{"formula": "aqueous species Au(SO4)2³⁻", "case": "linear, singlet, ligand bound by 2 sulfuryl O; ligand, in any protonation state: sulfate", "xc": "ωB97M-V/SMD//B3LYP-D4 with no outer waters", "WBI(Au–O), ligand sulfuryl group": 0.36}